| crystal | space group | system | functional | remark | result |
|---|---|---|---|---|---|
| ScGa(BO3)2 | R-3, #148 | holes | HSE06 + SOC | - | Seebeck coefficient at 900 K (doping 1e+18 per cm³) 877 μV/K; Seebeck coefficient at 900 K (doping 1e+19 per cm³) 679 μV/K; Seebeck coefficient at 900 K (doping 1e+20 per cm³) 481 μV/K; Seebeck coefficient at 900 K (doping 1e+21 per cm³) 284 μV/K |
| B1 yttrium bismuthide | - | holes | HSE06 + SOC | - | Seebeck coefficient at 900 K (doping 1e+18 per cm³) -19 μV/K; Seebeck coefficient at 900 K (doping 1e+19 per cm³) -19 μV/K; Seebeck coefficient at 900 K (doping 1e+20 per cm³) -18 μV/K; Seebeck coefficient at 900 K (doping 1e+21 per cm³) -1 μV/K |
| Na2P2S6 | P21/m | holes | HSE06 + SOC | - | Seebeck coefficient at 900 K (doping 1e+18 per cm³) 802 μV/K; Seebeck coefficient at 900 K (doping 1e+19 per cm³) 604 μV/K; Seebeck coefficient at 900 K (doping 1e+20 per cm³) 406 μV/K; Seebeck coefficient at 900 K (doping 1e+21 per cm³) 209 μV/K |
| orthorhombic inverse perovskite Ca3GeO | Pnma, #62 | holes | HSE06 + SOC | - | Seebeck coefficient at 900 K (doping 1e+18 per cm³) 331 μV/K; Seebeck coefficient at 900 K (doping 1e+19 per cm³) 356 μV/K; Seebeck coefficient at 900 K (doping 1e+20 per cm³) 190 μV/K; Seebeck coefficient at 900 K (doping 1e+21 per cm³) 76 μV/K |
| CaBiO(CO3)F | Pcca | electrons | HSE06 + SOC | - | Seebeck coefficient at 900 K (doping 1e+18 per cm³) -616 μV/K; Seebeck coefficient at 900 K (doping 1e+19 per cm³) -419 μV/K; Seebeck coefficient at 900 K (doping 1e+20 per cm³) -227 μV/K; Seebeck coefficient at 900 K (doping 1e+21 per cm³) -72 μV/K |
| LaScGe2O7 | C2 | electrons | r²SCAN + SOC | - | Seebeck coefficient at 900 K (doping 1e+18 per cm³) -552 μV/K; Seebeck coefficient at 900 K (doping 1e+19 per cm³) -355 μV/K; Seebeck coefficient at 900 K (doping 1e+20 per cm³) -171 μV/K; Seebeck coefficient at 900 K (doping 1e+21 per cm³) -53 μV/K |
| Ba4AgSb3O12 | Im-3m, #229 | electrons as charge carriers | r²SCAN + SOC | The undoped crystal's own electrons and holes change the coefficient by 10 μV/K or more up to 10¹⁸ per cm³ at 600 K and up to 10¹⁹ at 900 K, and the second set's often at heavier doping and lower temperature too. Those values hang on the gap, and on giving electrons and holes the same relaxation time. r2SCAN usually makes a gap too narrow. HSE06 gives these bands a gap of 1.23 eV | Seebeck coefficient at 900 K (doping 1e+18 per cm³) -194 μV/K; Seebeck coefficient at 900 K (doping 1e+19 per cm³) -210 μV/K; Seebeck coefficient at 900 K (doping 1e+20 per cm³) -106 μV/K |
| SrSn2F6 | C2/c | electrons | r²SCAN + SOC | - | Seebeck coefficient at 900 K (doping 1e+18 per cm³) -739 μV/K; Seebeck coefficient at 900 K (doping 1e+19 per cm³) -541 μV/K; Seebeck coefficient at 900 K (doping 1e+20 per cm³) -343 μV/K; Seebeck coefficient at 900 K (doping 1e+21 per cm³) -148 μV/K |